{"formula": "Cs2IrClBr5", "sg": "I4mm", "xc": "BEEF-vdW", "magnetic moment [μB per atom]": 0.11}
{"formula": "CeScSi", "sg": "I4/mmm, No. 139", "case": "(001) surface plane, 7.8 Å thick film", "xc": "r²SCAN", "magnetic moment [μB per atom]": 0.68}
{"formula": "FePd₃Cu", "sg": "C2/m, No. 12", "xc": "GGA-PBEsol", "magnetic moment [μB per atom]": 0.73}
{"formula": "Fe₅Ir", "sg": "Cmmm, No. 65", "case": "(100) surface plane, 4.0 Å thick film", "xc": "HISS", "magnetic moment [μB per atom]": 2.79}
{"formula": "K₂VBr₆", "sg": "Fm-3m, No. 225", "case": "(111) surface plane, 5.9 Å thick film", "xc": "r²SCAN", "magnetic moment [μB per atom]": 0.11}
{"formula": "Sr₃Cr₂O₈", "sg": "C2, No. 5", "case": "(100) surface plane, 12.9 Å thick film", "xc": "r²SCAN", "magnetic moment [μB per atom]": 0.15}
{"formula": "double perovskite MgLa₂RhO₆", "case": "(010) surface plane, 5.6 Å thick film", "xc": "r²SCAN", "magnetic moment [μB per atom]": 0.10}
{"formula": "Pt₄Ag", "case": "(101) thin film, ~10 Å thick ({531} of the parent cubic lattice), outermost Pt replaced by Ni", "xc": "r²SCAN", "magnetic moment [μB per atom]": 0.27}
{"formula": "MoCr", "case": "(110) thin film, ≈10 Å thick, Cr → Fe substitution at the outermost Cr sites", "xc": "WC", "remark": "doubtful", "magnetic moment [μB per atom]": 0.13}
{"formula": "CoNi₅", "sg": "P4/mmm, No. 123", "case": "(101) surface plane, 4.8 Å thick film", "xc": "r²SCAN", "magnetic moment [μB per atom]": 1.00}
{"formula": "HfFe6Sn6", "sg": "P6/mmm", "case": "(10-11) surface, 8.1 Å film", "xc": "r²SCAN", "remark": "not the ground state", "magnetic moment [μB per atom]": 1.26}
{"formula": "BaMnP₂S₈", "sg": "P-3, No. 147", "case": "(11-20) surface plane, 8.7 Å thick film", "xc": "HSE", "remark": "doubtful", "magnetic moment [μB per atom]": 0.25}
{"formula": "V₂MnPd₆", "sg": "C2/m, No. 12", "case": "(100) surface plane, 8.1 Å thick film", "xc": "r²SCAN", "magnetic moment [μB per atom]": 1.00}
{"formula": "LaCrS3", "sg": "Pnma", "case": "(001) surface, 19.4 Å film", "xc": "HSE", "magnetic moment [μB per atom]": 0.60}
{"formula": "Tl2ReCl6", "sg": "Fm-3m", "case": "(111) surface, 22.5 Å film", "xc": "HISS", "remark": "not the ground state", "magnetic moment [μB per atom]": 0.33}
{"formula": "PuAs", "sg": "Fm-3m, No. 225", "xc": "r²SCAN", "magnetic moment [μB per atom]": 2.50, "experiment": "saturation moment per atom 0.175 μB"}
{"formula": "Zr2CrN3", "sg": "Immm", "xc": "HISS", "magnetic moment [μB per atom]": 0.47}
{"formula": "CePd₂In", "sg": "P6₃/mmc, No. 194", "xc": "HSE12s", "remark": "doubtful: the run may have ended in a false, metastable or unconverged electronic or spin state", "magnetic moment [μB per atom]": 0.17}
{"formula": "fcc Co", "case": "(111) surface plane, 6.0 Å thick film", "xc": "LDA", "magnetic moment [μB per atom]": 1.65}
{"formula": "MnCoGe", "sg": "P63/mmc", "case": "(10-10) surface, 13.9 Å film", "xc": "r²SCAN", "magnetic moment [μB per atom]": 1.49}
{"formula": "GdSi", "sg": "Pnma, No. 62", "case": "(010) surface plane, 3.8 Å thick film", "xc": "GGA-PBEsol", "magnetic moment [μB per atom]": 3.51}
{"formula": "Co₅Ni₂", "sg": "C2/m, No. 12", "case": "(001) surface plane, 16.2 Å thick film", "xc": "r²SCAN", "magnetic moment [μB per atom]": 1.54}
{"formula": "MnFeCoNi", "sg": "I-4m2, No. 119", "case": "(100) surface plane, 5.2 Å thick film", "xc": "HSE", "magnetic moment [μB per atom]": 2.53}
{"formula": "TiVO₄", "sg": "C2/m, No. 12", "case": "(001) surface plane, 6.2 Å thick film", "xc": "AM05", "magnetic moment [μB per atom]": 0.15}